DFT results

* SiC (No. 186), Si replacing C at the Si-core Frank partial of vacancy type, 4H polytype, Burgers vector 1/4[0001], line along ⟨11-20⟩, fault plane (0001), lowest core structure found, one defect per 12.3 Å of line: HSE06 on r2SCAN geometries (remark: the same calculation in r2SCAN missed its lab check in Si; the clean core has a lower form, which was corrected for; the core shifts or is rebuilt, so it depends on the defects' spacing) binding energy to the dislocation (positive if they attract, Fermi level 0.59 eV above the valence band) 4.08 eV, binding energy to the dislocation (positive if they attract, Fermi level 2.27 eV above the valence band) 4.08 eV